At the DFT (PBEsol) level, trigonal CuMnNaSeTe (P3m1) (SL with (m, n) = (3, 3)) shows a magnetization M of 0.98 Bohr magnetons per atom. According to AM05, tetragonal CoHfRuSc (P4mm) has a magnetization M of 0.05 Bohr magnetons per atom.